formula  space group  case  functional  result  experiment
Ga$_{4}$MnRh$_{2}$  P4/mmm  -  BEEF-vdW  net magnetic moment μ 0.00 μ_B/atom  -
AgCdS$_{4}$TlZn  Aem2  -  PET-OMat-S+D3(BJ) (machine-learned potential)  transverse elastic wave velocity in the polycrystal 1.740 km s⁻¹; Debye characteristic temperature from elastic data 203.5 K  -
MnMoVW  P$\bar{4}$3m  -  r2SCAN  theoretical density 11.58 g/cc; mean NN distance 2.598 angstrom; a-axis lattice constant 6.048 angstrom  -
Co$_{5}$Fe$_{5}$NiPt  Imm2  -  MACE-MPA-0 (machine-learned potential)  formation energy from the elements -0.04 eV/atom  -
Fe3Co4Ni5  Pmm2  +0.5% biaxial strain in the (001) plane  PBEsol  net magnetic moment μ 1.44 μ_B/atom  -
GaB2As2Sb  Imm2  -  PET-OMat-S (machine-learned potential)  bulk modulus 85 GPa  -
O$_{2}$Se  Pmc2$_{1}$  -  HSE06+D3  a-axis lattice constant 5.071 angstrom; unit-cell edge length b 4.502 angstrom; c-axis length 7.803 angstrom; theoretical density 4.138 g/cc; mean NN distance 1.676 angstrom; d$_{max}$ from O to its first coordination shell 1.791 angstrom  O2Se (selenolite, tetragonal, P42/mbc): density 4.161 g/cm³ (299 K, X-ray diffraction)
La5CoSn  P4/mmm  -  HSE06  calculated band gap 0.00 eV  -
Bi$_{2}$O$_{2}$Se  I4/mmm  uniaxial strain ε = +1.5% along [100]  LDA  calculated smallest direct gap 1.195 eV  -
FePtAl2  P4/mmm  -  PBEsol  theoretical density 9.961 g/cc; mean NN distance 2.506 angstrom; a-axis lattice constant 2.951 angstrom; c-axis length 5.835 angstrom; ⟨d$_{NN}$⟩ (Pt site, 14-fold coordination) 2.767 angstrom  -
GeHf$_{3}$Si$_{2}$Zr$_{3}$  P$\bar{6}$2m  ε$_{biax}$ = +0.5% in the (11$\bar{2}$0) plane  r2SCAN  volume 19.7 Å³ per atom  -
Pd$_{2}$Zn$_{3}$  P$\bar{3}$m1  ε$_{biax}$ = +3% in the (0001) plane  LDA (VWN)  DOS within ~0.2 eV of E$_{F}$ 0.362 states/eV per atom  -
Cs$_{2}$GeTe$_{2}$  Ibam  -  r2SCAN  formation energy from the elements -0.80 eV/atom  -
Ba$_{2}$O$_{5}$Y$_{2}$  C2/m  -  SCAN  reciprocal of the direction-averaged inverse hole effective mass 1.381 m0  -
AgI$_{3}$  R$\bar{3}$m  4.5 GPa  HSE06  volume 34.0 Å³ per atom  -
CaGa$_{4}$Pd  Cmcm  -  PET-OMat-S (machine-learned potential)  volume 19.2 Å³ per atom  -
O$_{8}$Ti$_{3}$V  Immm  -  PBEsol  formation energy from the elements -2.92 eV/atom  -
Au  Fm-3m  +1.5% biaxial strain in the (111) plane  HSE06  calculated band gap 0.00 eV  unstrained Au (Fm-3m): band gap 0 eV (a metal, no gap)
CdPb4SeTe4  Imm2  -  PBEsol  Debye characteristic temperature from elastic data 177.2 K  -
ordered Zr$_{0.5}$Ti$_{0.5}$Ag$_{4}$  C2/m  -  HSE06  calculated band gap 0.00 eV  -
NbAg5  P4/mmm  -  PBEsol  volume 16.7 Å³ per atom  -
Al$_{4}$Ni$_{7}$Pd  Pm  -  r2SCAN+rVV10  DOS within ~0.4 eV of E$_{F}$ 0.571 states/eV per atom  -
HNbS$_{2}$  R3m  -  rVV10  reciprocal of the direction-averaged inverse hole effective mass 1.086 m0  -
CuGdSTe  R$\bar{3}$m  [0001] axis strained by +1%, remaining dimensions unchanged  PBEsol  mean NN distance 2.650 angstrom; smallest first-neighbour distance of sulfur 2.662 angstrom; d$_{max}$ from S to its first coordination shell 2.838 angstrom  -